First-principles data

Task: estimate the r2SCAN-D4//ωB97X-D3(BJ) result for the gas-phase dissociative electron attachment e⁻ + CrCp(OH) → Cr(OH)⁻ + Cp (remark: not checked against measurements).
Answer: thermodynamic threshold (T = 0 K) 2.58 eV

Q: What does HISS give for a Si dangling bond (backed by two Si and one O) with added F near the interface of HfSiO4 on Si(001) (0.6 Å into the Si from interface 2, the lower (001) face of Si against HfSiO4) (remark: one site in one model; shallow levels aren't counted; a lower structure may be missing)?
A: The most stable charge state over the full Si bandgap is 0.00 e.

Task: estimate the HSE06 result for a F-for-O substitution complexed with a Nb-for-Hf substitution in m-HfO2 (charge +1, spin 1/2, on the O site with 3 Hf at a mean 2.08 Å, about C1 symmetry, nucleus: Hf with 7 O at 2.04 to 2.28 Å, 3.47 Å from the atom with the most spin) (remark: hardly checked against measurements for such a metal; the isotropic part lacks core polarization).
Answer: ¹⁷⁷Hf Fermi contact hyperfine interaction 7.71 MHz and axial part (A∥ − A_iso)/2 of the ¹⁷⁷Hf hyperfine tensor 0.33 MHz

Q: What does binary-encounter-Bethe (BEB) theory on G0W0 levels//ωB97X-D3(BJ) give for gaseous BCl(OtBu) (name: (tert-butoxo)chloroboron) (remark: not checked against measurements)?
A: The electron-impact total ionization cross section (TICS) at 70 eV is 18.0 Å², the electron-impact total ionization cross section (TICS) at 100 eV is 17.5 Å², the electron-impact total ionization cross section (TICS) at 200 eV is 13.9 Å², the electron-impact total ionization cross section (TICS) at 500 eV is 8.17 Å² and the electron-impact total ionization cross section (TICS) at 1000 eV is 4.95 Å².